DFT results

According to PBE+D3(BJ), a two-dimensional (2D) nanosheet of monoclinic SbNbSe4 (space group P2/m) (2L) has an average nearest-neighbour interatomic distance of 2.599 Å, a vertical height h between the lowest and highest atoms of 9.092 Å and an average spacing between adjacent layers of 5.871 Å.
At the GGA-PBEsol level, a neutral O vacancy (next to 2 Ti) in BaTiO3 (space group Amm2) (30-atom cell, from the pure elements) shows an E_form of 5.56 eV.
At the HSEsol level, the monoclinic Zn5S3Se2(100) surface (space group C2) (t_film = 17.3 Å) shows a calculated E_gap of 2.27 eV.
According to r²SCAN, the (110) surface of CuPN2 (space group I-42d) (9.3 Å film) has an average nearest-neighbour interatomic distance of 1.714 Å, a vertical distance between the film's topmost and bottommost nuclei of 8.941 Å and a smallest interatomic separation of 1.548 Å.
According to HSE, a two-dimensional (2D) nanosheet of Sb3In2GaSe6Te3 (remark: doubtful) has an ionization potential (IP) of 4.87 eV.
At the GGA-PBE level, a neutral Ga-on-Sc antisite in ScGa3O6 (space group R3) (40-atom cell) shows an average outward movement of the atoms coordinating the defect site of -0.067 Å and a largest displacement of a host atom of 0.093 Å.
At the GGA-PBEsol level, sulfur on the nitrogen site (site 4 of 6) in trigonal In4GaAlN6 (space group P3m1) (1-in-18 replacement) (remark: doubtful) shows a substitution energy E_sub of 0.62 eV.
According to GGA-PBEsol, the rhombohedral PtAu(10-10) surface (space group R-3m) (t_film = 4.1 Å) has an average nearest-neighbour interatomic distance of 2.688 Å, a vertical distance between the film's topmost and bottommost nuclei of 2.670 Å and a smallest interatomic separation of 2.632 Å.
At the rigid-ion Morse (force field) level, trigonal TiSnSi2O8 (space group P3) shows a V/N of 19.5 Å³/atom.
According to PBE+D3(BJ), a two-dimensional (2D) nanosheet of hexagonal GaSe (space group P-6m2) (4L) has a cleavage energy Ecl of 0.30 J/m2.
At the GGA-PBE level, the (001) surface of Ni2AuSn (space group Cmcm) (8.6 Å film) shows an electronic DOS in a window of about ±0.2 eV centered on the Fermi energy of 0.691 states/eV per atom.
In experiments on BN (F-43m), the band gap is 6.4 eV (zincblende, 300 K, indirect). At the HSE06@PBE level, zinc-blende BN shows a calculated E_gap of 5.85 eV.
According to WC, a film, in (100) orientation, of NbMo (~8 Å thick, outermost Mo replaced by W) (remark: doubtful) has an electronic DOS in a window of about ±0.2 eV centered on the Fermi energy of 1.119 states/eV per atom.
According to GGA-PBEsol, the orthorhombic In3PAsSb(100) surface (space group Imm2) (t_film = 4.4 Å) has a calculated Eg (direct) of 1.006 eV.
At the GGA-PBEsol level, C substituting for P in BP (space group P63/mmc) (1 in 18) (remark: doubtful: it includes the strain energy of another functional's geometry) shows a substitution energy E_sub of 1.50 eV.
In the lab, MnZn3 (α) shows an ordered moment of 2.5 μB (for Mn, neutron diffraction). According to vdW-DF-C09, L12 MnZn3 (space group Pm-3m) (remark: not the ground state) has an electronic DOS in a window of about ±0.4 eV centered on the Fermi energy of 0.574 states/eV per atom, a spin polarization near the Fermi level of -25.48 % and a largest local magnetic moment (spin contribution) of 2.853 Bohr magnetons.
At the PET-OMat-S (machine-learned potential) level, the (11-20) surface of TlSbPBr (space group R3m) (4.0 Å film) shows a specific surface energy of 0.20 J/m2.
As measured, bulk NiAs (niccolite, P63/mmc) has a band gap of 0 eV (metallic, no gap). According to r²SCAN, a (11-20) slab of nickeline (NiAs) (space group P63/mmc) (t_film = 5.5 Å) has a calculated E_gap of 0.00 eV.
Experiment gives ZnS (F-43m) a band gap of 3.6 eV (sphalerite). According to PBE0, sphalerite (ZnS) has a calculated widest band gap in the vicinity of the Fermi level of 4.268 eV and a calculated occupied-unoccupied gap of 4.268 eV.
According to GGA-PBE, rhombohedral Al4PAsSb2 (space group R3m) has an elastic modulus C13 of 30.42 GPa, an elastic modulus C33 of 121.4 GPa, an elastic modulus C44 of 29.74 GPa, a VRH Poisson's ratio of 0.258, an empirically estimated Vickers hardness of 5.138 GPa and a longitudinal wave velocity of the polycrystalline aggregate of 5.348 km/s.
According to HSEsol, rhombohedral Al2CS (space group R3m) has a calculated E_gap of 1.59 eV.
According to HSE, hexagonal Ge3Sn3N8 (space group P-6) has a calculated E_gap of 1.80 eV.
At the DFT-LDA level, the L12 Zr3Al(111) surface (t_film = 5.1 Å) shows an E_vac − EF of 4.19 eV.
At the DFT-LDA level, zirconium on the scandium site in trigonal ScCu2InO4 (space group P-3m1) (1-in-4 replacement) shows a lattice parameter a of 3.246 Å, a c of 11.37 Å, a ⟨d⟩ from the doped site to its 6 NNs of 2.106 Å and a relative variation of the volume per atom of 1.781 %.